Compound & Symmetry & System & Theory & Remark & Result \\
\hline
TaMoAs$_2$(10$\bar{1}$0) slab & P$\bar{3}$m1, #164 & film 11.5 angstroms in thickness & DFT-HSE06 & - & work function 4.65 eV \\
MgFe$_6$Ge$_4$(0001) slab & R$\bar{3}$m, #166 & film 6.5 angstroms in thickness & DFT-r2SCAN & - & surface energy 1.53 J/m2 \\
MgTe$_2$ & Pnnm, #58 & Li-for-Mg substitution, 1 out of 16 & DFT-r2SCAN & - & calculated widest gap near the Fermi level 0.941 eV; calculated gap between filled and empty levels 0.000 eV \\
Sc$_4$Ge$_2$O & I4/mmm, #139 & In-for-Ge substitution, 1 out of 10 & DFT-HSE06 & - & density of states within about 0.4 eV of the Fermi level 0.590 states/eV per atom \\
NaScAsPO$_7$ & P1, #1 & - & MS2 & - & calculated band gap 4.83 eV \\
RhPt$_2$Zn & Cmmm, #65 & - & HISS & - & density of states within about 0.4 eV of the Fermi level 0.526 states/eV per atom \\
AgCuO$_2$ & P2$_1$/c, #14 & - & HISS & - & calculated band gap 1.40 eV \\
tetragonal LaVO$_4$ & I4$_1$/amd, #141 & Au-for-vanadium substitution, 1 out of 6 & r²SCAN+D3(BJ) & - & net spin moment of the cell 2 μB; largest spin moment on one atom 0.386 μB \\
Co$_4$Pt$_3$(100) slab & I4/mmm, #139 & film 5.3 angstroms in thickness & MACE-MPA-0 (machine-learned potential) & doubtful: the cells may differ in a second way, such as a distortion that only some of them made, so their differences needn't come from the stated change & surface energy 1.90 J/m2 \\
GeSiC & P1, #1 & Pb-for-Ge substitution (site 3 of 4), 1 out of 8 & DFT-HSE06 & - & density of states within about 0.4 eV of the Fermi level 0.099 states/eV per atom \\
LaPd$_4$Ag$_2$ & I4/mmm, #139 & neutral Ag on the Pd site, supercell of 28 atoms & DFT-HSE06 & - & density of states within about 0.4 eV of the Fermi level 0.297 states/eV per atom \\
PdPtSi2 & Pmn21 & - & AM05 & - & density of states within about 0.4 eV of the Fermi level 0.272 states/eV per atom \\
A15 Mo$_3$Ir & - & La-for-Mo substitution, 1 out of 24 & mBEEF & doubtful: it includes the strain energy of another functional's geometry & substitution energy 2.91 eV \\
YbPb$_3$ & - & (111)-oriented slab, t ≈ 8 Å, outermost Pb atoms replaced with Sn & HISS & - & density of states within about 0.2 eV of the Fermi level 0.479 states/eV per atom \\
KIrTeSe & C2/m & - & DFT-r2SCAN & - & volume 25.5 Å³/atom \\
La3RhPt2In3 & P31m & neutral In interstitial, 27-atom cell & DFT-PBEsol & doubtful: a label or description may not fit the structure that was computed & density of states within about 0.4 eV of the Fermi level 0.612 states/eV per atom \\
pyrochlore In$_2$Si$_2$O$_7$ & - & Cu-for-Si substitution, 1 out of 8 & HISS & doubtful & calculated widest gap near the Fermi level 1.969 eV \\
Hf2PSe2 & R-3m & - & HSEsol & - & density of states within about 0.4 eV of the Fermi level 0.247 states/eV per atom \\
Cs$_2$ZnSnTeSe$_3$ & Cm, #8 & - & DFT-HSE06 & - & elastic Debye temperature 141.3 K \\
Nb$_4$Mo$_3$Cr & P4/mmm, #123 & Zr-for-Nb substitution (8-fold site), 1 out of 16 & optB88-vdW & doubtful: it includes the strain energy of another functional's geometry & substitution energy 0.37 eV \\
BaMgAg$_2$V$_2$O$_8$ & P$\bar{3}$, #147 & Zr-for-vanadium substitution, Zr doping level: 16.7% & DFT-r2SCAN & - & net spin moment of the cell 1 μB; largest spin moment on one atom 0.210 μB \\
SnGe5Te6 & Cm & Al substituting for Ge (site 4 of 5), 1 in 15 & DFT-PBEsol & - & calculated gap between filled and empty levels 0.000 eV \\
Ti$_3$Ag & P4/nmm, #129 & - & DFT-PBEsol & - & density of states within about 0.4 eV of the Fermi level 1.148 states/eV per atom \\
Ti$_5$Co$_3$ & P6$_3$/mcm, #193 & neutral Co vacancy, in the titanium-rich limit, using a cell of 32 atoms & SOGGA & doubtful: it includes the strain energy of another functional's geometry & formation energy 1.23 eV \\
SbVO$_4$(001) slab & P2$_1$/c, #14 & film 7.7 angstroms in thickness & WC & not the ground state; doubtful: it includes the strain energy of another functional's geometry & surface energy 0.16 J/m2 \\
VNbO4 & C2/m & (001) surface, 6.2 Å film & GAM & - & density of states within about 0.2 eV of the Fermi level 0.512 states/eV per atom; spin polarisation near the Fermi level 100 %; largest spin moment on one atom 1.924 μB \\
BaHOCl(010) slab & Pnma, #62 & film 4.8 angstroms in thickness & HSE12 & - & calculated band gap 6.17 eV \\
PbSn$_5$Te$_6$ & C2/m, #12 & - & DFT-r2SCAN & - & shortest distance between two atoms 3.164 Å \\
VCr$_8$(100) slab & I4/mmm, #139 & film 8.5 angstroms in thickness & PET-OMat-S (machine-learned potential) & - & surface energy 3.45 J/m2 \\
LiCaAs(001) slab & Pnma, #62 & film 11.8 angstroms in thickness & GLLB-SC & - & calculated smallest direct gap 2.578 eV \\
rutile IrO$_2$(100) slab & - & film 4.5 angstroms in thickness & DFT-PBEsol & - & mean distance to the nearest neighbour 1.944 Å; distance between the film's outermost nuclei 4.039 Å; shortest distance between two atoms 1.941 Å \\
Ba$_4$Cu$_4$P$_2$SbAs & Imm2, #44 & - & PET-MAD-S 1.6 (machine-learned potential) & - & transverse speed of sound in a polycrystal 2.364 km/s; elastic Debye temperature 266.3 K \\